First-principles data

low-density non-crystalline InGaZnO4 (mass density 5.24 g/cm³), O atom (bonded to 2 In and 1 Zn; 3.41 Å from the defect) at an O vacancy holding two H (charge +2; as one H on metal and a hydroxyl; the missing O was bonded to 2 In and 2 Zn; nearest metals Zn at 1.9 Å, Zn at 2.0 Å, In at 2.3 Å, In at 2.7 Å and Ga at 3.5 Å); HSE06 on r²SCAN geometries (remark: such values missed their lab check; a learned potential made the glass); ¹⁷O quadrupolar coupling constant C_Q 6.52 MHz